Within PBEsol on r2SCAN geometries, one impact of a neutral 50 eV Ar atom on (100)-oriented silicon with 10.2 × 10¹⁴ chlorine atoms/cm² added to its bare p(2×2) asymmetric-dimer surface (incident along the normal, aimed at a point 0.1 Å from the middle of the widest gap between the top atoms, on a line that passes 0.29 Å from Cl 1.1 Å below the top and 0.60 Å from Si 3.0 Å below the top, slab at 0 K) (remark: not checked against measurements; the slab is thin for this impact; not converged with the k-mesh; one trajectory, not a mean) is found to have an energy of the relaxed post-impact slab and all outgoing species at rest, relative to the initial slab plus the isolated projectile of 9.36 eV.